r²SCAN predicts that Mn6Rh5Pt (space group Cmmm) has a states at Fermi level with spin-orbit coupling of 0.50 per eV per atom and a cohesive energy with spin-orbit coupling of 4.70 eV/atom.

r²SCAN predicts that Na3Ba7Pt2 (space group Cmmm) has a states at Fermi level with spin-orbit coupling of 0.71 per eV per atom.

r²SCAN gives Ta2Nb5V (space group I4/mmm) a states at Fermi level with spin-orbit coupling of 1.25 per eV per atom and a cohesive energy with spin-orbit coupling of 6.41 eV/atom.

r2SCAN+rVV10 predicts that Y4Sb2Te (space group I-42d) has a states at Fermi level with spin-orbit coupling of 0.71 per eV per atom.

r²SCAN predicts that PtCu4Au (space group Immm) has a states at Fermi level with spin-orbit coupling of 0.36 per eV per atom.

r²SCAN predicts that La2Ir3PtGa4 (space group P-4m2) has a states at Fermi level with spin-orbit coupling of 0.52 per eV per atom.

r²SCAN gives Ba2Ir5B4 (space group Fmmm) a states at Fermi level with spin-orbit coupling of 0.38 per eV per atom.

r²SCAN gives LaAu4Ga3 (space group P4/mmm) a states at Fermi level with spin-orbit coupling of 0.44 per eV per atom.

r2SCAN+rVV10 gives BiIn3Te4 (space group I4/mmm) a states at Fermi level with spin-orbit coupling of 0.54 per eV per atom.

r²SCAN predicts that Na3Tl3RuO8 (space group C2/m) has a states at Fermi level with spin-orbit coupling of 0.06 per eV per atom.

r²SCAN predicts that K2AcNp3O12 (space group R-3m) has a states at Fermi level with spin-orbit coupling of 0.71 per eV per atom.

r²SCAN gives Ti2Pd8Au (space group C2/m) a states at Fermi level with spin-orbit coupling of 0.58 per eV per atom.